First-principles data

When the O primary knock-on atom (PKA) in alumina (Al2O3) (α-Al2O3 structure type, 4 coordinating Al atoms, supercell of 190 atoms at 0 K, momentum imparted along [-0.57 1 -0.43 -0.25], 48° from the vector to a coordinating atom, O atom 4.5 Å ahead lying 1.1 Å off the recoil line) is calculated with r2SCAN molecular dynamics (remark: not checked against measurements), the E_stored (relaxed defects, E_PKA = 32.6 eV) is 11.27 eV and the E_stored (relaxed defects, E_PKA = 35.7 eV) is 11.27 eV. When C at the coincidence interface of Cu(001) with TiN(001) (one solute atom per 0.83 nm², matched at 13:9 surface cells, rotated by 33.7°, TiN strained by 1.5% and 1.5%) is calculated with r2SCAN (remark: not checked against measurements; an idealized interface, with no sites tried inside the TiN), the ΔE_FS of an interstitial solute, bulk Cu site to TiN fracture surface (negative if bound) is -0.49 eV.